Computed values

r²SCAN ΔSCF on r²SCAN+rVV10 geometries gives a Hf atom (in H2HfO2; bonded to 2 O, and to 2 O of the surface) of the adsorbed product of the step O-H* + O-Hf(OH)3* → (O)2Hf(OH)2* + H2O (earlier: HfCl4 binds at O-H and loses Cl as HCl, then H2O replaces the grafted group's Cl with OH, releasing HCl (three times)) on OH-terminated m-HfO$_{2}$($\bar{1}$11) (terminal OH: 2.3 nm⁻², bridging OH: 2.3 nm⁻²) (at a coverage of 0.76/nm²) (remark: not checked against measurements; the product may have lower forms; less sure for a transition metal in a compound) a XPS chemical shift of Hf 4f7/2 vs. Hf bonded to 4 Cl in HfCl$_{4}$(g) of -2.65 eV, an initial-state component of the Hf 4f7/2 binding energy shift with respect to Hf coordinated by 4 Cl atoms in gaseous HfCl$_{4}$ of -1.90 eV and a final-state contribution to the Hf 4f7/2 core-level shift relative to Hf bonded to 4 Cl in gas-phase HfCl$_{4}$ of -0.75 eV.

HSE06 ΔSCF on r²SCAN+rVV10 geometries gives a Hf atom (in C8H12HfNO2; bonded to N, 2 O and 5 C, and to O of the surface) of the adsorbed product of the step O-Hf(C5H5)(NMe2)2* + HCOOH → O-Hf(C5H5)(NMe2)(O2CH)* + HNMe2 (earlier: HfCp(NMe2)3 binds at O-H and loses NMe2 as HNMe2) on hydroxylated α-cristobalite SiO$_{2}$(101) (single silanols, 4.9 OH/nm²) (at a coverage of 0.61/nm²) (remark: not checked against measurements; the product may have lower forms; less sure for a transition metal in a compound) a Hf 4f7/2 XPS chemical shift relative to hafnium bonded to 3 N and 5 C in gaseous cyclopentadienyl tris(dimethylamino)hafnium of 1.23 eV.

r²SCAN ΔSCF on r²SCAN+rVV10 geometries gives a Hf atom (in Cl3Hf; bonded to 3 Cl, and to 2 O of the surface) of the adsorbed product of the step HfCl4 → HfCl3* + Cl* on pristine (10$\bar{1}$0)-oriented slab of wurtzite-phase ZnO (at a coverage of 0.75/nm²) (remark: not checked against measurements; the product may have lower forms; less sure, as electrons probably drifted into a level that the hole pulls down; less sure for a transition metal in a compound) a XPS chemical shift of Hf 4f7/2 vs. Hf bonded to 4 Cl in HfCl$_{4}$(g) of -1.63 eV and a final-state contribution to the Hf 4f7/2 core-level shift relative to Hf bonded to 4 Cl in gas-phase HfCl$_{4}$ of -1.37 eV.

PBEsol ΔSCF on r²SCAN+rVV10 geometries predicts that a Hf atom (in Cl3Hf; bonded to 3 Cl, and to 3 O of the surface) of the adsorbed product of the step O-H* + HfCl4 → O-HfCl3* + HCl on hydroxylated monoclinic ZrO$_{2}$(001) surface (7.5 bridging OH/nm²) (at a coverage of 0.93/nm²) (remark: not checked against measurements; the product may have lower forms; less sure for a transition metal in a compound) has a XPS chemical shift of Hf 4f7/2 vs. Hf bonded to 4 Cl in HfCl$_{4}$(g) of -2.52 eV.

RPBE ΔSCF on r²SCAN+rVV10 geometries gives a Hf atom (in Cl3Hf; bonded to 3 Cl, and to 3 Ru of the surface) of the adsorbed product of the step HfCl4 → HfCl3* + Cl* on clean Ru(0001) surface (at a coverage of 0.99/nm²) (remark: not checked against measurements; the product may have lower forms; less sure for a transition metal in a compound) a hafnium 4f7/2 core-electron binding energy shift (ΔCEBE) from Hf bonded to 4 Cl in gaseous HfCl$_{4}$, after addition of the work function of the surface without adsorbate of -3.56 eV.

r²SCAN ΔSCF on r²SCAN+rVV10 geometries predicts that a Hf atom (in C2H11AlHfN3; bonded to 3 N, and to 4 N of the surface) of the adsorbed product of the step Hf-N-H* + AlMe3 → Hf-N-AlMe2* + CH4 (earlier: HfCl4 binds at N-H and loses Cl as HCl, then NH3 replaces the grafted group's Cl with NH2, releasing HCl (three times)) on β-Si$_{3}$N$_{4}$(0001) termination carrying 6.0 NH$_{2}$ + 6.0 NH per nm² (at a coverage of 0.67/nm²) (remark: not checked against measurements; the product may have lower forms; less sure for a transition metal in a compound) has a XPS chemical shift of Hf 4f7/2 vs. Hf bonded to 4 Cl in HfCl$_{4}$(g) of -5.15 eV, an initial-state component of the Hf 4f7/2 binding energy shift with respect to Hf coordinated by 4 Cl atoms in gaseous HfCl$_{4}$ of -3.93 eV and a final-state contribution to the Hf 4f7/2 core-level shift relative to Hf bonded to 4 Cl in gas-phase HfCl$_{4}$ of -1.22 eV.

RPBE ΔSCF on r²SCAN+rVV10 geometries predicts that a Hf atom (bonded to 4 N, and to 2 O of the surface) of intact adsorbed Hf(NMe2)4 on Mo(110) slab with a p(2×1) array of O adatoms in threefold-coordinated hollows (½ monolayer) (at a coverage of 0.89/nm²) (remark: not checked against measurements; partly dissociated, with a bond stretched by over 18%; at best metastable, as a reacted form is lower; less sure for a transition metal in a compound) has a core-level Hf 4f7/2 binding-energy shift (relative to Hf bonded to 4 N in gaseous Hf(NMe2)4, after adding the adsorbate-free surface's work function) of 0.65 eV.

PBEsol ΔSCF on r²SCAN+rVV10 geometries predicts that a Hf atom (bonded to 4 F, and to 3 O of the surface) of intact adsorbed HfF4 on amorphous Al$_{2}$O$_{3}$ surface at a coverage of 7.2 OH per nm² (at a coverage of 0.90/nm²) (remark: not checked against measurements; one small patch, and a learned potential made the glass; the surface is metastable, as it has a lower form; a bond of the surface opens; less sure for a transition metal in a compound) has a XPS chemical shift of Hf 4f7/2 vs. Hf bonded to 4 F in HfF$_{4}$(g) of -3.21 eV.